Simulation summary

According to r2SCAN+rVV10, a surface W atom (bonded to 10 W, and to O of the adsorbate; level with the adsorbate-free surface's top heavy atom; one of 5 alike) beside reacted O3 (split into 3 × O (on W)) on bare W(110) surface (surface coverage 0.88 nm⁻²) (remark: other products may be lower) has a shortest bond length W-W of 2.67 Å, a longest bond length W-W of 3.20 Å and a bond length W-O (to the adsorbate) of 2.03 Å.